{"formula": "TiCo3", "case": "(111) film, about 8 Å thick, with Rh for the outermost Co", "xc": "DFT-PBEsol", "remark": "doubtful", "net magnetization [μB per atom]": 0.2}
{"formula": "ordered Ge0.5Si0.5O2", "sg": "C2/m", "case": "(100) face, 8.7 Å slab", "xc": "PBEsol+D3(BJ)", "remark": "doubtful: the gap is so narrow that the bands may be crossed or inverted", "calculated smallest valence-to-conduction band gap at the same k-point [eV]": 0.218}
{"formula": "wurtzite copper hydride", "case": "(10-10) face, 12.2 Å slab", "xc": "HSE03", "electron affinity (EA) [eV]": 3.8}
{"formula": "strontium", "sg": "Im-3m", "xc": "revPBE", "ν (Hill average)": 0.235, "observed": "Sr (fcc, Fm-3m): Poisson's ratio = 0.28 (polycrystal, derived from measured elastic moduli)"}
{"formula": "beta-diniobium nitride", "case": "neutral N vacancy defect (site 1 of 2), 27-atom simulation cell", "xc": "DFT (LDA)", "near-Fermi-level density of states (DOS, window half-width ≈ 0.4 eV) [states/eV per atom]": 0.521}
{"formula": "WMo3SeTe7", "sg": "P3m1", "case": "neutral Te vacancy defect (site 1 of 7), 36-atom simulation cell", "xc": "rVV10", "mean outward relaxation of the nearest neighbours around the defect [Å]": 0.480, "maximum atomic displacement in the host lattice [Å]": 1.799}
{"formula": "NbSiC2", "sg": "P3m1", "case": "Ga-for-Si substitution (site 2 of 2), 25% Ga-doped", "xc": "DFT (LDA)", "near-Fermi-level density of states (DOS, window half-width ≈ 0.4 eV) [states/eV per atom]": 0.287}
{"formula": "ordered Zn0.5Cd0.5O", "sg": "P4/mmm", "case": "(110) face, 4.6 Å slab", "xc": "PBEsol+D4", "E_surf [J m-2]": 0.8}
{"formula": "dicalcium nitride", "sg": "R-3m", "case": "(11-20) face, 7.1 Å slab", "xc": "DFT-r2SCAN", "mean nearest-neighbor separation [Å]": 2.239, "film thickness (nucleus to nucleus) [Å]": 5.405, "shortest interatomic distance [Å]": 2.190}
{"formula": "lithium hydroxide", "sg": "P4/nmm", "case": "neutral H self-interstitial, pure-element reservoirs, 48-atom supercell", "xc": "PBEsol+D3(BJ)", "remark": "doubtful: it includes the strain energy of another functional's geometry", "energy of formation [eV]": 1.9}
{"formula": "GeSi3O8", "sg": "P2/m", "case": "neutral Si-on-Ge antisite, 48-atom cell", "xc": "PBE0@PBE", "calculated max. energy gap near EF [eV]": 6.767, "calculated E_LUMO − E_HOMO [eV]": 6.767}
{"formula": "Co3Ge2S2", "sg": "R-3m", "xc": "DFT-PBEsol", "calculated band gap Eg [eV]": 0.0}